Calculated properties

orthorhombic Ni3CoSi4 [Pmc21] was studied in DFT (r2SCAN), where its atomic volume equals 11.8 A^3/atom.
Within DFT (r2SCAN), monoclinic AgCu3Ba2O4 [C2/m] is found to have an atomic volume of 17.0 A^3/atom.